Calculated properties

compound  case  theory  quadrupole coupling eQVzz/h of ⁶⁹Ga [MHz]  net spin on the atom (in its Voronoi cell) [electrons]
alpha-gallium nitride  (Cd_Ga + Cd_Ga) complex, charge -1, spin 1/2, about Cs symmetry, nucleus: Ga with 4 N at 1.89 to 1.95 Å, 1.89 Å from the atom with the most spin, mean of 2 alike  PBEsol on HSE06 geometries  8.14  -0.001